scalar-relativistic ωB97M-V run on two-atom system of uncharged B and Ir in free space, lowest potential curve found, separated-atom asymptote set to zero (remark: not checked against measurements; lacks spin-orbit coupling, which matters here) finished: interaction potential at an internuclear distance of 1.3 Å = 1.893 eV, interaction potential at an internuclear distance of 1.4 Å = -1.714 eV, interaction potential at an internuclear distance of 1.5 Å = -3.678 eV
rev-vdW-DF2 run on iron substituting for tungsten next to one hydrogen adatom in free-standing monolayer 2H-WS2 (remark: such values missed their lab check) finished: donor level (+1/0) above Ev = 0.46 eV, donor level (+1/0) below Ec = 1.40 eV, vacuum-referenced (+1/0) charge transition level = -5.47 eV, acceptor level (0/-1) above Ev = 1.47 eV, acceptor level (0/-1) below Ec = 0.39 eV, vacuum-referenced (0/-1) charge transition level = -4.46 eV